DFT results

Q: What does DFT (r2SCAN) give for intermetallic CoIrAl6 in P-6m2?
A: The volumetric mass density is 5.87 g cm⁻³, the energy relative to competing phases is 14 meV per atom, the cohesive energy Ec is 4.72 eV/atom and the electronic DOS g(EF) is 0.18 per eV per atom.